DFT results

A (10-13)-oriented surface of MgV2Ru3 (P-3m1) was studied in r²SCAN, where its surface energy equals 2.6 J/m2.
A (310)-oriented surface of Fe5Co4 (I4/mmm) was studied in r²SCAN, where its surface energy equals 2.9 J/m2.